Simulation summary

As measured, ZrB2 (P6/mmm) has a resistivity of 9.2 μΩ cm (298 K) and a resistivity of 9.2 μΩ cm (hexagonal). When AlB2-type zirconium diboride (No. 191) is calculated with DFT-r2SCAN, the phonon contribution to the basal-plane electrical resistivity at room temperature is 4.824 μΩ cm, the c-axis electron-phonon resistivity at room temperature is 5.900 μΩ cm, the λep is 0.126 and the electron mean free path at room temperature is 47.42 nm.